First-principles data

crystal & space group & case & theory & remark & result \\
\hline
FeNiTi$_{2}$O$_{6}$ & #146 & - & PBEsol & - & density of states within about 0.4 eV of the Fermi level 0.510 states/eV per atom; spin polarisation near the Fermi level -99.86 %; largest spin moment on one atom 3.604 μB; energy of mixing from NiTiO3 and FeTiO3 in the R-3 structure 11.22 meV/atom \\
KCr4O8 & I4/m & Fe substituting for Cr, 12.5% Fe & r2SCAN & - & density of states within about 0.4 eV of the Fermi level 0.310 states/eV per atom; spin polarisation near the Fermi level 80.86 % \\
double perovskite Sr$_{2}$FeReO$_{6}$ & #87 & Sr-site K (KSr), 1/6 substitution & r2SCAN & doubtful & density of states within about 0.4 eV of the Fermi level 0.216 states/eV per atom; spin polarisation near the Fermi level -98.13 %; net spin moment of the cell 10 μB; largest spin moment on one atom 3.852 μB \\
V$_{3}$Pd$_{2}$ & #139 & neutral interstitial C (C$_{\mathrm{i}}$), simulation box of 25 atoms & r2SCAN & - & density of states within about 0.4 eV of the Fermi level 0.829 states/eV per atom \\
Fe5Ge & P-3m1 & neutral Fe vacancy (next to 11 Fe and 3 Ge), 36-atom cell & PBEsol & - & density of states within about 0.4 eV of the Fermi level 0.871 states/eV per atom; spin polarisation near the Fermi level -7.09 %; net spin moment of the cell 57.52 μB; largest spin moment on one atom 2.493 μB \\
TaSn$_{3}$SSe$_{7}$ & #156 & Ta-site Nb (NbTa), 1/4 substitution & HSE06+D3(BJ) & - & density of states within about 0.4 eV of the Fermi level 0.145 states/eV per atom \\
A15 Nb3Al & Pm-3n & Lu substituting for Nb, 8.33% Lu & HSE06 & - & density of states within about 0.4 eV of the Fermi level 0.845 states/eV per atom \\
Yb$_{9}$Si$_{13}$Ge$_{2}$ & #146 & far configuration & r2SCAN & doubtful & density of states within about 0.4 eV of the Fermi level 3.897 states/eV per atom \\
CaTaAs$_{2}$ & #166 & Ca-site La (LaCa), 1/7 substitution & optB88-vdW & - & density of states within about 0.4 eV of the Fermi level 0.466 states/eV per atom \\
La2YGaN & P4/mmm & neutral Ga-on-La antisite, 30-atom cell & v2-sregTM & - & density of states within about 0.4 eV of the Fermi level 0.611 states/eV per atom \\
Sr$_{4}$In$_{2}$N & #141 & Sr-site Hf (HfSr) (13-fold site), 1/16 substitution & vdW-DF3-opt2 & - & density of states within about 0.4 eV of the Fermi level 0.397 states/eV per atom \\
IrCo & #160 & - & v2-sregTM & not the ground state & density of states within about 0.4 eV of the Fermi level 1.180 states/eV per atom; spin polarisation near the Fermi level -21.70 %; largest spin moment on one atom 1.808 μB \\